Simulation summary

Compound, Space group, System, Functional, Remark, Result, observed
orthorhombic CuGaTeS, #24, (102) surface plane, r²SCAN, "on (102), C next to Ga, H to S", "E_ads(dissociated CH₄, adjacent fragments, r2SCAN) 0.04 eV", -
orthorhombic La-Pd-Al compound La₂Pd₄Al₃, #64, (101) surface plane, r²SCAN, -, surface energy γ 1.15 J m-2, -
trigonal Ge₃N₄, #159, germanium-site tin (SnGe), "r2SCAN, against HSE06's band edges", -, donor transition level below the conduction band minimum 3.76 eV; depth of the deepest CTL from the closest band edge 0.04 eV, -
CsCl-type RuSi, -, (110) surface plane, r²SCAN, -, DFT-r2SCAN adsorption energy of atomic hydrogen -0.203 eV, -
hexagonal La-Mg-Ga compound LaMgGa, #189, -, HSEsol, -, computed electronic band gap 0.00 eV, -
tetragonal Ca₂SbH, #129, -, r²SCAN, -, enthalpy of formation -1.05 eV atom⁻¹, -
tetragonal Ta-W compound Ta₂W, #139, -, r²SCAN, -, elastic shear modulus 62 GPa; E-modulus 172 GPa, -
hexagonal LiSrP (lithium strontium phosphide), #194, (101̄0) surface plane, r²SCAN, -, surface energy γ 0.83 J m-2, -
tetragonal Zr-Pd-Cd compound Zr₄PdCd, #123, (110) surface plane, r²SCAN, -, surface energy γ 1.75 J m-2, -
cubic Hf₂TaN₄ (hafnium tantalum nitride), #227, (100) surface plane, r²SCAN, -, surface energy γ 1.57 J m-2, -
Ti2CrB2, P4/mbm, -, r²SCAN, -, net spin moment 0.00 Bohr magnetons per atom, -
orthorhombic ScTa₂C₃ (scandium tantalum carbide), #71, -, r²SCAN, -, net spin moment 0.00 Bohr magnetons per atom, -
cubic Co-Ga compound Co₁₅Ga₁₆, #225, -, r²SCAN, -, enthalpy of formation -0.19 eV atom⁻¹, -
Mg2Pb2As3P, C2, -, evGW0 from r2SCAN, -, E_g^dir (evGW₀) 0.68 eV, -
monoclinic Au-Sn compound Au₄Sn, #12, -, r2SCAN+rVV10, -, density 16.48 g/cm³; ΔE vs. competing phases 45 meV atom⁻¹; cohesive energy of the solid 3.75 eV atom⁻¹; D(E_F) 0.29 per eV per atom, -
defect chalcopyrite CdGa2Te4, I-4, (102) surface, r2SCAN+rVV10, -, surface energy γ 0.50 J m-2, -
orthorhombic Ca₅SiO₄(PO₄)₂, #19, -, r²SCAN, -, computed electronic band gap 5.53 eV, "Ca5SiO4(PO4)2 (Pnma): optical gap 5.16 eV (powder, diffuse reflectance)"
monoclinic Hf₂NbC₂ (hafnium niobium carbide), #12, -, r²SCAN, -, enthalpy of formation -0.79 eV atom⁻¹, -
orthorhombic Ti₂NbSi (titanium niobium silicide), #63, (001) surface plane, r²SCAN, -, WF 2.82 eV, -
monoclinic AgAlTeSe, #9, -, r2SCAN+rVV10, -, volume per atom 27.1 Å3/atom, -
tetragonal Hg₂CdZnS₄ (mercury cadmium zinc sulfide), #121, (110) surface plane, r²SCAN, -, surface energy γ 0.37 J m-2, -
HgBeTe2, I-42d, no spin, HSEsol, -, enthalpy of formation -0.37 eV atom⁻¹, -
Cs16SrHg7I8Br24, Cm, -, HSEsol, -, net spin moment 0.00 Bohr magnetons per atom, -
MgIn2GeN4, Pc, -, HSE06+D3, -, volume per atom 13.1 Å3/atom, -
monoclinic BiAl(BO₃)₂, #5, -, G0W0@r2SCAN (with r2SCAN's spin-orbit coupling added), -, "computed E_g^dir (G0W0+SOC) 6.66 eV; computed ΔE_g (direct minus fundamental, SOC-corrected G0W0) 0.31 eV", -
cubic Ti₃SnC₄ (titanium tin carbide), #221, -, r²SCAN, -, enthalpy of formation -0.21 eV atom⁻¹, -
orthorhombic La-Au-In compound La₃Au₉In₂, #71, "(123) surface plane, slab: large", r²SCAN, -, ΔE_OOH* (r2SCAN) 2.015 eV, -
orthorhombic MnCrSeO₆, #18, -, r2SCAN+U+rVV10, -, enthalpy of formation -1.45 eV atom⁻¹, -
cubic Mo₃Zn₂N (molybdenum zinc nitride), #213, neutral zinc vacancy (VZn), r2SCAN+rVV10, -, total magnetic moment difference (cell with one vacancy minus perfect cell) 0.00 Bohr magnetons, -
tetragonal ordered Mg₀.₂Cd₀.₈Se, #82, interstitial fluorine atom (Fᵢ), "the study of a defect (r2SCAN+rVV10, against HSE06's band edges)", -, "formation energy of the defect with the Fermi level at mid-gap, under growth conditions that favour it 1.55 eV; formation energy of the interstitial with the Fermi level at midgap, referenced to the pure element -2.82 eV", -
monoclinic Ga₂Te₃ (gallium telluride), #9, -, "derived from HSE06, and from the study of doping limits (r2SCAN+rVV10, against HSE06's band edges)", -, Fermi energy range ΔE_F between the two doping limits 1.39 eV, -
cubic ordered Mg₀.₂₅Cd₀.₇₅Te, #215, -, G0W0 with spin-orbit coupling, -, computed electronic band gap 2.06 eV, -